DFT results

crystal, space group, case, method, remark, result
CoSi₂, -, "open step edge parallel to [112̄] between (111) terraces, unreconstructed fluorite lattice, single-height step modelled by a stepped (132) surface, terraces 7.5 Å across capped by a whole Si-Co-Si triple layer, third most favourable edge in PBEsol with chemical potentials halfway between their limits, 4-coordinate Co as the most undercoordinated atom, 1 Si atom missing per repeat compared with the bulk and terraces", DFT-PBEsol, -, step relaxation energy per period (unrelaxed minus relaxed) 163 meV; total coordination deficit per step period relative to the terraces (r_cut = 2.76 Å) 4; step-edge repeat length 6.51 Å; height of the surface step 3.07 Å
gaseous MoO(OH)⁺, -, "triplet, cation of: hydroxooxomolybdenum", ωB97X-D3(BJ), -, ZPE 0.434 eV
GaN, -, "interstitial Rh atom, lowest-energy configuration for each charge state", DD-r2SCAN, not checked against measurements, "lowest principal value of the force dipole tensor at defect charge q = -1, Fermi level at the top of the valence band (positive when it dilates the crystal) 23.6 eV; intermediate principal value of the elastic dipole tensor (positive = expansive) for charge state -1, Fermi level at the VBM 26.0 eV; largest principal value of the elastic dipole tensor in charge state -1 with the Fermi level at the VBM (positive for lattice expansion) 34.2 eV"
"orthorhombic antipolar ZrO₂ (space group No. 61, Pbca) containing nickel on 3.12% of its cation sites and charge-balancing oxygen vacancies on 1.56% of its O sites", -, "0 GPa, Zr₃₁NiO₆₃ quasirandom supercell, single configuration", r2SCAN+rVV10, not checked against measurements, total energy relative to the ferroelectric orthorhombic phase (Pca21) -5.6 meV per formula unit
Ge–O bond cleavage in Ge(OH)₂F-OGe(OH)₃ (a cluster model of GeO₂) by H₃PO₄ in aqueous solution, -, "3 additional explicit water molecules, 1 M etchant, associative mechanism", ωB97M-V/SMD//B3LYP-D4, this method missed its lab check; the change with temperature is unreliable, "overall free-energy barrier ΔG‡ (80 °C, largest climb from the reactants or any earlier minimum) 48.5 kJ mol⁻¹; log10 of the reaction rate per bond in 1/s from the Eyring equation at 80 °C with 1 M etchant 5.7; overall free-energy barrier ΔG‡ (160 °C, largest climb from the reactants or any earlier minimum) 68.9 kJ mol⁻¹; log10 of the reaction rate per bond in 1/s from the Eyring equation at 160 °C with 1 M etchant 4.6"
hcp Ru(101̄0) / 6.9 F atoms nm⁻² / hcp Ru(101̄0), -, "bottom layer named first, in-plane close-packed directions parallel", DFT (r2SCAN), an idealized interface; a lower structure may exist, ⟨q_Bader⟩ of interlayer F -0.67 e; shortest F-Ru contact 2.06 Å
gas-phase release of a singly charged chlorine cation from HfClBr⁺ to form HfBr, -, -, ωB97M-V//ωB97X-D3(BJ), not checked against measurements, fragmentation energy at 0 K 10.67 eV
gas-phase reaction e + IrH(CO)₂ → CO⁺ + IrH(CO) + 2e, -, -, ωB97M-V//ωB97X-D3(BJ), not checked against measurements, thermodynamic threshold energy at 0 K 16.21 eV
amorphous InGaZnO4 (cooled at 270 K/ps), -, "O atom (bonded to 1 In, 2 Ga and 1 Zn at 1.81 to 2.35 Å), defect-free, quenched sample 7", DFT (r2SCAN), such values missed their lab check; a learned potential made the glass, ¹⁷O quadrupolar coupling constant C_Q 2.28 MHz; ηQ 0.84
β-Si3N4(0001) with 6.0 NH2 and 6.0 NH per nm², -, "reaction N-Hf(NEtMe)3* + N2H4 → N-Hf(NEtMe)2(NHNH2)* + HNEtMe (co-reactant's ligand exchange; following N-H* + Hf(NEtMe)4 → N-Hf(NEtMe)3* + HNEtMe; the grafted Hf is bonded to one NH and one NH2 of the surface), 1.50 nm² cell", transition-state theory on rev-vdW-DF2//r2SCAN+rVV10, r2SCAN+rVV10 missed its lab check on barriers; a higher saddle may lie on the way, "log₁₀ of the first-order rate constant for reaction from the adsorbed state, in s⁻¹, at 100 °C 1.0; log₁₀ of the first-order rate constant for reaction from the adsorbed state, in s⁻¹, at 200 °C 3.6; log₁₀ of the first-order rate constant for reaction from the adsorbed state, in s⁻¹, at 300 °C 5.2; log₁₀ of the first-order rate constant for reaction from the adsorbed state, in s⁻¹, at 400 °C 6.4"
one Au atom on free-standing monolayer h-BN with a four-atom hole (one B and its three neighbours), -, -, rev-vdW-DF2 on r2SCAN+rVV10 geometries, not checked against measurements; leaving the opening costs more, barrier to cross the sheet from its landing position 0.19 eV
wurtzite AlN, P63mc, "Ti on Al's site next to interstitial H, charge 0, atom: N with 3 Al at 1.88 to 1.91 Å and 1 Ti at 1.98 Å, 2.0 Å from the defect", r2SCAN ΔSCF, such values missed their lab check, "N 1s core-electron binding energy shift (ΔCEBE) relative to the pristine lattice 0.05 eV; N 1s BE shift due to initial-state effects, relative to the perfect lattice 0.38 eV; final-state contribution to the N 1s core-level shift relative to the perfect crystal -0.33 eV"
wurtzite AlN with 8.33% La on the cation sublattice, -, "(0001) layer under equibiaxial strain of +2%, one Al₄₄La₄N₄₈ special quasi-random cell, domain-wall-free polarity inversion through the h-BN-like layered structure", DFT (LDA), not checked against measurements, ferroelectric switching barrier 290.5 meV per formula unit; energy difference between the reversed and initial states at fixed dopant positions 1.0 meV per formula unit; Ps along c (ΔP/2) 118.0 μC/cm2
an N vacancy near the interface of Si3N4 on Si(001), -, "2.4 Å into the amorphous Si3N4 from interface 1, at a site bonded to 3 Si", hybrid DFT (HSE06), one site in one model; shallow levels aren't counted; includes a wider rearrangement of the stack, equilibrium trap charge state with EF at Ev of Si 1 e; thermodynamically stable charge state for EF at the Si CBM -1 e
"B at the Cu/β-Si₃N₄ coincidence phase boundary, (111) plane of Cu against (0001) plane of β-Si₃N₄", -, "areal solute density 1/0.50 nm⁻², commensurate 9:1 surface cells, θ = 0°, ε(Si₃N₄) = -0.3%, -0.3%", DFT-PBEsol, "the same calculation in r2SCAN missed its lab check; an idealized interface, with no sites tried inside the Si3N4; the fracture surfaces are metastable; the conductor would break within itself first; includes a transfer of charge that parted faces wouldn't have", "Rice-Wang strengthening energy per solute atom (positive = strengthening, negative = embrittling), solute remaining on the Si₃N₄ surface -1.90 eV"
gaseous Co(O2CH)⁺, -, "quartet, cation of: (formato)cobalt", ωB97X-D3(BJ), -, Co–O interatomic distance (central atom to ligand) 1.936 Å; O-Co-O bond angle 68 degrees